First-principles data

Q: What does PBEsol give for a Sb_P center in a sheet of AgP2VS6 (on 1 of 4 sublattice sites) (remark: not the ground state)?
A: The ΔE_sub is 1.47 eV.